DFT results

With PBEsol, we obtain for orthorhombic K4Ca2Cd2Bi3Sb (space group Fmm2) an atomic volume of 34.9 Å³/atom.
Calculations on SrMg2As2O8 (space group R-3) with AM05 yield a hole eff. mass (directional harmonic avg.) of 2.923 m0.
With r2SCAN, we obtain for InSe (space group Pnnm) (on the lattice of InS) a mean nearest-neighbor separation of 2.599 Å and a mean Se-site bond distance (CN = 3) of 2.639 Å.
Calculations on tetragonal MgScSi2 (space group P4/mmm) with r2SCAN (remark: without LO-TO splitting) yield a highest Γ-point phonon frequency of 322 1/cm.
With PBEsol, we obtain for tetragonal WMoPt2 (space group I4/mmm) (fixed WMoRh2 cell) a room-temperature resistivity of 25.5 micro-ohm cm.
Calculations on orthorhombic BeCd3Se2Te2 (space group Pmm2) with r²SCAN+D3(BJ) (remark: doubtful) yield a static dielectric constant κ of 10.6.
Calculations on tetragonal Ba4PTe2I (space group I4/mmm) with r2SCAN yield a ΔHf of -1.90 eV/atom.
With PBEsol, we obtain for tetragonal Ca4AuZn (space group P4/mmm) a C33 of 43.96 GPa, a C44 of 17.57 GPa, a direction-averaged ωp of 4.281 eV, an ωp (basal plane) of 4.256 eV, a c-axis Drude plasma frequency of 4.329 eV and a direction-averaged resistivity scaling figure of merit (ρ0λ) of 14.68 10⁻¹⁶ Ω m².
Calculations on tetragonal MnAu2 (space group I4/mmm) (fixed TiAu2 cell) with HSE06 yield a magnetization M of 1.44 μB per atom. Measurements on unstrained MnAu2 (I4/mmm) find a saturation moment per atom of 1.16 μB (in a saturating field, field-induced ferromagnetic state, above 20 kOe).
With HSE12, we obtain for orthorhombic VWRhNi (space group Pmmm) (fixed VWRhPt cell) a magnetization M of 0.38 μB per atom.
Calculations on triclinic HgHI (space group P1) with rVV10 (remark: without LO-TO splitting) yield a highest Γ-point phonon frequency of 4260 1/cm.
With PBEsol, we obtain for orthorhombic LaYGaGe (space group Amm2) a room-temperature resistivity of 67.2 micro-ohm cm.
Calculations on Ta6Cr2FeCo3 (space group Immm) with r2SCAN yield a crystal density of 13.62 g cm⁻³, a mean nearest-neighbor separation of 2.648 Å, a length of lattice vector a of 4.350 Å, a b of 6.120 Å, a c lattice constant of 13.03 Å and a mean Fe-site bond distance (CN = 8) of 2.664 Å.
Calculations on tetragonal MgSe (space group P4_2/mnm) (P = 3 GPa) with HSE06 yield a calculated energy gap of 3.83 eV. Experimentally, MgSe (zinc blende, F-43m) at ambient pressure has a band gap of 4.05 eV (300 K).
Calculations on rhombohedral Nb2AlC (space group R-3m) with PBEsol (remark: without LO-TO splitting) yield a highest Γ-point phonon frequency of 667 1/cm.
Calculations on tetragonal Pb2CuAuO4 (space group P4/mmm) with PBEsol yield a density of states N(E) averaged over approximately EF ± 0.2 eV of 0.462 states/eV per atom, a C11 of 172.3 GPa, a C12 of 50.58 GPa, a C13 of 53.51 GPa, a C33 of 113.4 GPa and a C44 of -18.91 GPa.